At the HSE06 ΔSCF level, an O atom (bonded to 2 Si at 1.59 to 1.63 Å with an angle of 132°; 4.3 Å from the defect's centre; 0.9 Å into the amorphous SiO2 from the interface) at an O vacancy (charge -1; spin moment 1 μB; 2.7 Å into the amorphous SiO2 from the interface) in a stack of SiO2-covered Si3N4 (remark: atoms' shifts narrowly missed their lab check; one small model of the interface; the mean of any spin-split line) shows an O 1s BE shift vs. the same atom without the defect of -0.79 eV.

At the r2SCAN+rVV10 level, dichlorobis(cyclopentadienyl)hafnium adsorbed on H-terminated Si(100)-(2×1), one H per surface dimer atom (1.18 nm² cell) shows a shortest adsorbate–surface Hf–H distance (Hf of the adsorbate, H of the surface) of 3.34 Å.

At the PBE0-D3(BJ)//ωB97X-D3(BJ) level, gaseous ZnCl2(NH3) (name: amminedichlorozinc) (remark: not checked against measurements) shows a vertical ionization potential of 10.24 eV, an adiabatic ionisation energy of 9.73 eV, a vertical electron affinity of 0.26 eV, an electron affinity (adiabatic) of 0.48 eV and a vertical electron detachment energy of the anion of 1.76 eV.

At the LAK level, B1 TiC (remark: not checked against measurements) shows a ρ₀λ figure of merit in the constant-mean-free-path approximation of 23.0 ×10⁻¹⁶ Ω m².

According to DFT-r2SCAN, an O atom (bonded to 1 In, 1 Ga and 1 Zn; 3.62 Å from the defect) at an O vacancy holding two H (charge 0; as two H on metals; the missing O was bonded to 2 In and 1 Zn; nearest metals In at 2.0 Å, Zn at 2.3 Å, In at 2.4 Å, Ga at 2.8 Å and Ga at 3.4 Å) in amorphous In-Ga-Zn-O (In:Ga:Zn = 3:2:1) (remark: such values missed their lab check; a learned potential made the glass) has a C_Q (e²qQ/h) of ¹⁷O of 3.53 MHz and an asymmetry η_Q of the quadrupole coupling tensor of 0.89.

According to optB88-vdW//rev-vdW-DF2, the reaction CpH* → (Cp)* + H* on N-terminated ε-TaN(10-11) (remark: not checked against measurements) has a reaction energy at infinite separation of the adsorbed species of -0.62 eV.

According to transition-state theory on rev-vdW-DF2//r2SCAN+rVV10, PCl3 adsorbed on amorphous Si3N4 surface with 4.3 NH2 nm⁻² and 4.3 NH nm⁻² (1.16 nm² cell) (remark: not checked against measurements; one patch of a glass that a learned potential made; the adsorbed molecule has a nearly broken bond; the slab has a lower form) has an Arrhenius E_a for molecular desorption at 250 °C of 0.75 eV, a 150 °C rate constant for desorption as the intact molecule, as log10(k/s⁻¹) of 7.9, a 250 °C rate constant for desorption as the intact molecule, as log10(k/s⁻¹) of 9.6, a 350 °C rate constant for desorption as the intact molecule, as log10(k/s⁻¹) of 10.8 and a 450 °C rate constant for desorption as the intact molecule, as log10(k/s⁻¹) of 11.6.

According to r2SCAN+rVV10, TiI4 on an otherwise clean W(110) surface (coverage 0.88 per nm², intact) (remark: partly dissociated, with a bond stretched by over 18%; at best metastable, as a reacted form is lower in r2SCAN+rVV10) has a Q_Bader(adsorbate), net of -0.82 e and a ΔΦ of -1.03 eV.